Simulation summary

K₃InCl₄ (space group Cmmm); HSE06; computed minimum direct energy gap: 4.37 eV; computed band gap with SOC: 4.27 eV
Y₃CuO₆ (space group P1̄); HSE06; computed minimum direct energy gap: 2.51 eV; computed band gap with SOC: 2.26 eV
Pr₂SiO₄(CN₂) (space group P1̄); GW (G0W0@r²SCAN) (remark: 4f levels left out); computed minimum direct energy gap: 6.29 eV; QP renormalization factor Z_VBM: 0.79; Z(CBM): 0.84
BiAl₂BO₆ (space group C2/c); r²SCAN; computed minimum direct energy gap: 3.94 eV; computed band gap with SOC: 3.39 eV
Na2InAsTe4 (space group P2/m); HSE06; computed minimum direct energy gap: 0.85 eV; computed band gap with SOC: 0.37 eV; computed minimum direct band gap with spin-orbit coupling: 0.72 eV
LiCaTa₂O₆F (space group Imma); HSE06; computed minimum direct energy gap: 5.70 eV; computed band gap with SOC: 5.28 eV; computed minimum direct band gap with spin-orbit coupling: 5.53 eV
RbAgRuF₆ (space group P312); HSE06; computed minimum direct energy gap: 2.39 eV
LaGdO₂I₂ (space group P4mm); r²SCAN+rVV10; computed minimum direct energy gap: 3.60 eV; computed band gap with SOC: 3.22 eV
CaLaPuO6 (space group P-31c); r²SCAN; computed minimum direct energy gap: 2.10 eV; computed band gap with SOC: 1.60 eV
CsTcF₈ (space group P4/nmm); HSE06; computed minimum direct energy gap: 2.62 eV; computed band gap with SOC: 2.62 eV
ScPoAt (space group Pmmn); r²SCAN+rVV10; computed minimum direct energy gap: 0.67 eV; computed band gap with SOC: 0.00 eV
Li3CuAt4 (space group I-42m); HSE06; computed minimum direct energy gap: 3.20 eV; computed band gap with SOC: 2.39 eV; computed minimum direct band gap with spin-orbit coupling: 2.39 eV
KNbV₂O₈ (space group Pnma); HSE06; computed minimum direct energy gap: 4.00 eV; computed band gap with SOC: 3.95 eV
CsMoF₇ (space group Pa3̄); HSE06; computed minimum direct energy gap: 5.36 eV; computed band gap with SOC: 5.33 eV
Rb₂BaZn₂Se₄ (space group C2/m); HSE06; computed minimum direct energy gap: 2.57 eV; computed band gap with SOC: 2.44 eV
BaRu₂O₆ (space group Pbam); r²SCAN; computed minimum direct energy gap: 0.47 eV